First-principles data

When NiGe [Pnma] (MnP-type structure, axes b < a < c, in shear on (101) along [010], other stresses relaxed) is calculated with DFT-r2SCAN (remark: the structure may change to another form before the highest stress), the effective elastic constant of the slowest sound wave at shear strain γ = 19.9% is -0.2 GPa.
When interstitial Cr in 3C-SiC [F-43m] (charge +1, 5 unpaired electrons, no free-carrier scattering, 1e20 defects/cm³) is calculated with r2SCAN + T-matrix and Boltzmann transport (remark: this method missed its lab check on dopants that give free carriers; the defect's scattering is probably a little low; leaves out scattering by the defect's spin or reorientation), the average phonon-defect scattering rate at 2 THz is 0.39 ns⁻¹, the average phonon-defect scattering rate at 3 THz is 2.6 ns⁻¹, the average phonon-defect scattering rate at 4 THz is 12 ns⁻¹, the average phonon-defect scattering rate at 6 THz is 210 ns⁻¹, the average phonon-defect scattering rate at 8 THz is 160 ns⁻¹ and the average phonon-defect scattering rate at 12 THz is 120 ns⁻¹.
We ran BEEF-vdW on rev-vdW-DF2 geometries on an ordered monolayer of the amine C18H39N (R-NH2 → RNH2*, R = octadecyl) on bare Ru(0001) (4.54 molecules per nm², 2 per cell) (remark: this kind of calculation missed its lab check; such changes were mostly too negative) and found that its ΔΦ is -2.94 eV.
We ran ωB97M-V//ωB97X-D3(BJ) on the gas-phase dissociation Sn(OEt)4⁻ → Sn(OEt)3 + OEt⁻ (remark: not checked against measurements) and found that its ΔE of dissociation at 0 K is 2.77 eV.